Calculated properties

Task: estimate the hybrid DFT (HSE06) result for CrVO4-type indium orthophosphate.
Answer: calculated minimum direct energy gap 4.75 eV and bandgap calculated with spin–orbit coupling (SOC) 4.46 eV
Experiment gives it a band gap of 4.5 eV (orthorhombic).

Task: estimate the r2SCAN+rVV10 result for SrPbS2 in P4/mmm.
Answer: formation energy per atom -1.59 eV/atom

Task: estimate the r2SCAN+D4 result for GaSiTe in P-3m1.
Answer: volume 26.8 Å^3/atom

Q: What does DFT (r2SCAN) give for a (101) slab of FeCo2Si3 in P212121?
A: The γ_surf is 2.08 J/m^2.

Task: estimate the DFT (r2SCAN) result for HfZr3Si5Se in Cmcm.
Answer: G-modulus 91 GPa and modulus of elasticity 222 GPa

Task: estimate the r2SCAN+rVV10 result for Tl2WO4 in P-1.
Answer: mass density 8.47 g/cm^3 and cohesive energy per atom 5.23 eV/atom
In the lab, Tl2WO4 (hexagonal) shows a density of 7.854 g/cm³.

Q: What does DFT (r2SCAN) give for RbHf7N8 in P-3m1?
A: The G-modulus is 126 GPa and the modulus of elasticity is 314 GPa.

Q: What does DFT (r2SCAN) give for Rb3Ag2H4I4F5 in P-42m?
A: The incompressibility is 17 GPa.

Q: What does r2SCAN+rVV10 give for Al17O21N3 in Cm?
A: The mass density is 3.72 g/cm^3, the energy above the convex hull of competing phases is 57 meV per atom and the cohesive energy per atom is 6.43 eV/atom.

Q: What does derived from HSE06, and from the study of a defect (r2SCAN, against HSE06's band edges) give for interstitial H in Sr2BiVO6 in Cmc21?
A: The formation energy of H⁺ with the Fermi level at the H donor level is 1.75 eV.

Q: What does hybrid DFT (HSE06) give for hexagonal zinc monosulfide?
A: The calculated band gap Eg is 3.49 eV.
Experimentally, it has a band gap of 3.91 eV (2H, 2 K, gap at Gamma).

Task: estimate the DFT (r2SCAN) result for a (110) slab of Li2ZnF4 in Cmmm.
Answer: ionisation energy 6.67 eV

Q: What does r2SCAN+rVV10 give for Cs3CuSi2Te2S4 in C2/c?
A: The mass density is 3.89 g/cm^3, the energy above the convex hull of competing phases is 78 meV per atom and the cohesive energy per atom is 3.72 eV/atom.

Task: estimate the DFT-PBEsol result for Th3ZrTiN5 in Cm.
Answer: average surface energy of the equilibrium crystal shape 1.26 J/m^2, Wulff area ratio A_{hkl}/A_total for the dominant form 59 %, flatness of the equilibrium crystal shape 1, Wulff shape elongation 1.12, sphericity of the Wulff shape 0.84 and E_form (5 nm NP) -1.465 eV/atom

Task: estimate the DFT (r2SCAN) result for NiPd3Cu2In2 in C2/m.
Answer: G-modulus 62 GPa and modulus of elasticity 165 GPa

Task: estimate the r2SCAN+rVV10 result for Zr2PTe2 in R-3m.
Answer: mass density 6.19 g/cm^3, cohesive energy per atom 5.39 eV/atom and density of states at the Fermi level 0.336 per eV per atom